DFT results

tmm adsorbed on Mo/N-terminated β-Mo2N(001), tmm: trimethylenemethane by rev-vdW-DF2 (remark: this method missed its lab check; the program warned about an electronic state) => ΔE_form (ref. CH4(g) and H2(g)) 1.84 eV
F on O's site in amorphous InGaZnO4 (cooled at 270 K/ps), at an O site originally bonded to Zn at 1.87 Å, Zn at 1.98 Å, In at 2.08 Å, In at 2.22 Å, Fermi level at the conduction band minimum, against ½F2 and ½O2 by HSE06 (relaxed in HSE06) (remark: a learned potential made the glass; not checked against measurements; one site in one model) => formation energy at charge +1 -0.47 eV
AlCl2* on Al-terminated θ-CuAl2(001) by RPBE//rev-vdW-DF2 (remark: the same calculation in rev-vdW-DF2 missed its lab check) => E_form (ref. Al(s), HCl(g), H2(g)) -2.64 eV
Mo(PF3)4 on the Si-terminated (110) surface of Mo5Si3 by RPBE//rev-vdW-DF2 (remark: the same calculation in rev-vdW-DF2 missed its lab check; some starts fell apart, so it may be short-lived) => formation energy (reference phases: Mo(s), HF(g), PH3(g), H2(g)) -5.22 eV
Al(N(CH3)2)I(ads) on Al3Ti(110) (Al-terminated) by r2SCAN+rVV10//rev-vdW-DF2 (remark: the same calculation in rev-vdW-DF2 missed its lab check) => energy of formation from Al(s), CH4(g), NH3(g), HI(g) and H2(g) -1.31 eV
oxygen interstitial defect in a-Ga-Zn-O, Ga/Zn = 1/1, at a site where it rests at charge 0 as a peroxide ion, with O bonded to Ga at 1.98 Å, Zn at 2.15 Å, and O bonded to Ga at 1.92 Å, Zn at 1.98 Å, Zn at 2.15 Å, Fermi level at the conduction band minimum, against ½O2 by DD-PBE0 (remark: a learned potential made the glass; not checked against measurements, and a related check on crystals missed; a single hole may be bound too weakly; one site in one model) => formation energy at charge -1 -0.15 eV
N vacancy near the Si3N4/Al0.25Ga0.75N interface, polar faces of Al0.25Ga0.75N, a-Si3N4/Al0.25Ga0.75N(000-1) N-face, interface 2, 5.3 Å into the a-Si3N4, site bonded to 3 Si, EF = E_VBM(Al0.25Ga0.75N), N2 molecule reference by r2SCAN (remark: one site in one model; not checked against measurements) => formation energy of the defect with charge q = -1 5.40 eV
Mo(110) with adsorbed CH2CH2I by optB88-vdW//rev-vdW-DF2 (remark: the same calculation in rev-vdW-DF2 missed its lab check; some starts fell apart, so it may be short-lived) => formation energy E_f with respect to gaseous CH4, HI and H2 0.85 eV
CN on the Si-terminated (111) surface of CoSi2 by optB88-vdW//rev-vdW-DF2 (remark: the same calculation in rev-vdW-DF2 missed its lab check) => formation energy E_f with respect to gaseous CH4, NH3 and H2 2.43 eV
SiHCl2 adsorbed on Si-terminated tetragonal WSi2(112) by RPBE//rev-vdW-DF2 (remark: the same calculation in rev-vdW-DF2 missed its lab check; some starts fell apart, so it may be short-lived) => formation energy E_f with respect to gaseous HCl, SiH4 and H2 -1.94 eV
oxygen vacancy near the a-ZrO2/a-Al2O3 interface, 3.0 Å from interface 1 in a-Al2O3, coordinated by 3 Al, EF at the a-ZrO2 VBM, chemical potential referenced to O2 molecules by HSE06 (remark: one site in one model; not checked against measurements) => formation energy of the defect with charge q = +1 2.34 eV, formation energy of the defect with charge q = 0 6.23 eV
Cu(111) with adsorbed AlH2 by r2SCAN+rVV10//rev-vdW-DF2 (remark: the same calculation in rev-vdW-DF2 missed its lab check; some starts fell apart, so it may be short-lived) => formation energy referenced to solid aluminum and H2 gas -0.42 eV
CHC on Ru(0001) with 5.9 preadsorbed N atoms per nm², in-plane cell area 1.02 nm² by rev-vdW-DF2 (remark: this method missed its lab check on clean surfaces) => ΔE_form (ref. CH4(g) and H2(g)) 2.69 eV, change in adsorption energy relative to the clean surface (positive = weaker binding) 0.86 eV
atomic H adsorbed on Si-terminated tetragonal MoSi2(112) precovered with 7.3 Si per nm², 1.24 nm² cell by rev-vdW-DF2 (remark: this method missed its lab check on clean surfaces; the surface itself rearranges; the layer rearranges into a lower form than its reference; the search may have missed a lower arrangement of the layer) => formation energy w.r.t. H2 gas -0.42 eV, change in adsorption energy relative to the clean surface (positive = weaker binding) 0.10 eV
Rh(211) with adsorbed CCO by rev-vdW-DF2 (remark: this method missed its lab check) => formation energy E_f with respect to gaseous CH4, H2O and H2 2.47 eV
Ti(HI)NI on the N/Ti-terminated (100) surface of TiN by rev-vdW-DF2 (remark: this method missed its lab check) => formation energy (reference phases: Ti(s), HI(g), NH3(g), H2(g)) -2.57 eV